formula, space group, case, functional, remark, result, lab value
BiGaInCoLa, No. 1, -, DFT (r2SCAN), -, density ρ 7.974 g/cm³; ⟨dNN⟩ 2.494 Å; length of lattice vector a 6.539 Å; lattice constant b 6.655 Å; unit-cell parameter c 8.869 Å, -
SnZnCa2, No. 225, -, DFT (r2SCAN), -, density ρ 4.113 g/cm³; ⟨dNN⟩ 3.260 Å; length of lattice vector a 7.529 Å; mean distance between the zinc site and the 8 closest atoms 3.260 Å, -
CaFr4P2, No. 166, -, DFT (r2SCAN), -, density ρ 4.407 g/cm³; ⟨dNN⟩ 3.288 Å; length of lattice vector a 6.482 Å; unit-cell parameter c 30.88 Å; mean distance between the calcium site and the 2 closest atoms 2.697 Å, -
ZnTeSe2, No. 12, -, rev-vdW-DF2, -, density ρ 6.077 g/cm³; length of lattice vector a 7.045 Å; lattice constant b 3.992 Å; unit-cell parameter c 7.606 Å; conventional unit cell angle β 116.3 °, -
AlCdCuO3, No. 8, -, DFT (r2SCAN), -, density ρ 5.603 g/cm³; ⟨dNN⟩ 1.872 Å; length of lattice vector a 10.84 Å; lattice constant b 3.119 Å; unit-cell parameter c 4.740 Å; conventional unit cell angle β 111.8 °, -
C2Cl4N3Bi, No. 63, -, r2SCAN+D3(BJ), -, density ρ 3.403 g/cm³; ⟨dNN⟩ 1.720 Å; length of lattice vector a 7.785 Å; lattice constant b 13.46 Å; unit-cell parameter c 7.761 Å; mean distance between the bismuth site and the 2 closest atoms 2.276 Å, -
tantalum pentafluoride, No. 85, -, r2SCAN+D3(BJ), -, density ρ 5.782 g/cm³; ⟨dNN⟩ 1.881 Å; length of lattice vector a 6.199 Å; unit-cell parameter c 4.124 Å; mean distance between the tantalum site and the 5 closest atoms 1.882 Å, "TaF5 (monoclinic, C2/m): density 5.19 g/cm³ (calculated from X-ray cell)"
NbPb2O4, No. 139, -, DFT (r2SCAN), -, density ρ 8.963 g/cm³; ⟨dNN⟩ 2.143 Å; length of lattice vector a 4.006 Å; mean distance between the lead site and the 9 closest atoms 2.824 Å, -
GaPdRhNi, No. 216, -, DFT (r2SCAN), -, density ρ 10.58 g/cm³; ⟨dNN⟩ 2.582 Å; length of lattice vector a 5.963 Å; mean distance between the nickel site and the 8 closest atoms 2.582 Å, -
UCu4O5, No. 87, -, DFT (r2SCAN), -, density ρ 8.034 g/cm³; ⟨dNN⟩ 1.964 Å; length of lattice vector a 6.932 Å; unit-cell parameter c 4.923 Å; mean distance between the copper site and the 6 closest atoms 2.315 Å, -
Pt3NiCo4, No. 8, -, DFT-PBEsol, -, density ρ 14.73 g/cm³; ⟨dNN⟩ 2.435 Å; length of lattice vector a 5.200 Å; lattice constant b 7.961 Å; unit-cell parameter c 4.982 Å; conventional unit cell angle β 105.9 °, -
ZnPb3SeTe3, No. 156, -, DFT (r2SCAN), -, density ρ 6.067 g/cm³; ⟨dNN⟩ 2.864 Å; length of lattice vector a 4.372 Å; unit-cell parameter c 18.99 Å; mean distance between the lead site and the 4 closest atoms 3.128 Å, -
In2ZnGeO6, No. 164, -, rev-vdW-DF2, -, density ρ 6.033 g/cm³; ⟨dNN⟩ 2.050 Å; length of lattice vector a 3.231 Å; mean distance between the indium site and the 4 closest atoms 2.049 Å, -
AlGa3BSb5, No. 160, -, DFT (r2SCAN), -, density ρ 5.285 g/cm³; ⟨dNN⟩ 2.545 Å; length of lattice vector a 4.230 Å; unit-cell parameter c 52.06 Å; average distance from the Sb site to its first coordination shell 2.593 Å, -
V6NO, No. 148, -, DFT (r2SCAN), -, density ρ 6.175 g/cm³; ⟨dNN⟩ 1.963 Å; length of lattice vector a 4.786 Å; unit-cell parameter c 13.65 Å; mean distance between the vanadium site and the 2 closest atoms 1.973 Å, -
Mn2NiFeO6, No. 146, -, DFT (r2SCAN), not the ground state, density ρ 5.558 g/cm³; ⟨dNN⟩ 1.926 Å; length of lattice vector a 4.944 Å; unit-cell parameter c 13.56 Å; mean distance between the manganese site and the 6 closest atoms 1.919 Å, -
GaTa2Se2, No. 166, -, r2SCAN+D3(BJ), -, density ρ 10.05 g/cm³; ⟨dNN⟩ 2.587 Å; length of lattice vector a 3.262 Å; unit-cell parameter c 31.71 Å; mean distance between the gallium site and the 6 closest atoms 2.770 Å, -
GaFeLu2C, No. 123, -, DFT (r2SCAN), -, density ρ 9.788 g/cm³; ⟨dNN⟩ 2.281 Å; length of lattice vector a 4.771 Å; unit-cell parameter c 3.633 Å; mean distance between the lutetium site and the 2 closest atoms 2.386 Å, -
V2LuO6, No. 12, -, DFT (r2SCAN), -, density ρ 4.980 g/cm³; ⟨dNN⟩ 1.798 Å; length of lattice vector a 10.18 Å; lattice constant b 3.607 Å; unit-cell parameter c 6.939 Å; conventional unit cell angle β 102.7 °, -
ZnAu2LaGe, No. 129, -, DFT (r2SCAN), -, density ρ 10.72 g/cm³; ⟨dNN⟩ 2.708 Å; length of lattice vector a 4.488 Å; unit-cell parameter c 10.32 Å; mean distance between the germanium site and the 5 closest atoms 2.617 Å, -
A15 IrTi3, -, +1.5% uniaxial strain along [110], DFT (r2SCAN), -, density ρ 8.918 g/cm³; ⟨dNN⟩ 2.543 Å; minimum first-shell distance around Ir 2.659 Å; largest Ir–ligand distance in the first coordination shell 2.893 Å; average transverse strain -0.576 %, -
Ga10Cu2MoW3, No. 123, -, DFT-PBEsol, -, density ρ 10.61 g/cm³; ⟨dNN⟩ 2.627 Å; length of lattice vector a 5.254 Å; unit-cell parameter c 8.342 Å; mean distance between the gallium site and the 12 closest atoms 2.748 Å, -
GaAlBe2Si2As6, No. 1, -, hybrid DFT (HSE06), -, density ρ 4.276 g/cm³; ⟨dNN⟩ 2.298 Å; length of lattice vector a 6.636 Å; lattice constant b 6.638 Å; unit-cell parameter c 7.379 Å; mean distance between the arsenic site and the 4 closest atoms 2.358 Å, -
C4GeSi7, No. 156, -, DFT (r2SCAN), -, density ρ 3.059 g/cm³; ⟨dNN⟩ 1.981 Å; length of lattice vector a 3.423 Å; unit-cell parameter c 16.97 Å; mean distance between the carbon site and the 4 closest atoms 2.007 Å, -
NiK4O4, No. 12, spins alternating (110) planes, DFT (r2SCAN), -, density ρ 2.939 g/cm³; ⟨dNN⟩ 2.188 Å, -
scandium oxybromide, No. 12, -, r2SCAN+D3(BJ), -, density ρ 3.976 g/cm³; ⟨dNN⟩ 2.331 Å; length of lattice vector a 17.84 Å; lattice constant b 3.749 Å; unit-cell parameter c 7.050 Å; conventional unit cell angle β 93.51 °, -
MnLi2Cl4, No. 82, -, hybrid DFT (HSE06), -, density ρ 2.026 g/cm³; ⟨dNN⟩ 2.375 Å; length of lattice vector a 5.564 Å; mean distance between the lithium site and the 4 closest atoms 2.378 Å, -
Zn2MnPbBaAs2O2, No. 107, -, DFT (r2SCAN), -, density ρ 7.041 g/cm³; ⟨dNN⟩ 2.441 Å; length of lattice vector a 4.183 Å; unit-cell parameter c 19.20 Å; mean distance between the lead site and the 4 closest atoms 2.630 Å, -
Ga8B4AsPSb10, Cm, -, DFT (r2SCAN), -, density ρ 5.572 g/cm³; ⟨dNN⟩ 2.418 Å; length of lattice vector a 40.78 Å; lattice constant b 4.061 Å; unit-cell parameter c 7.030 Å; conventional unit cell angle β 99.90 °, -
Rh3IrTi4As4, No. 215, -, DFT (r2SCAN), -, density ρ 8.138 g/cm³; ⟨dNN⟩ 2.540 Å; length of lattice vector a 5.872 Å; mean distance between the titanium site and the 4 closest atoms 2.543 Å, -
Heusler Ni2MnSn, Fm-3m, -, DFT-PBEsol, -, density ρ 9.120 g/cm³; ⟨dNN⟩ 2.582 Å; length of lattice vector a 5.962 Å; mean distance between the tin site and the 8 closest atoms 2.582 Å, a = 6.048 Å (L2_1 (Heusler))
AsSbSeTe2, C2, -, DFT-PBEsol, -, density ρ 6.248 g/cm³; ⟨dNN⟩ 2.619 Å; length of lattice vector a 10.28 Å; lattice constant b 7.920 Å; unit-cell parameter c 7.186 Å; conventional unit cell angle β 105.4 °, -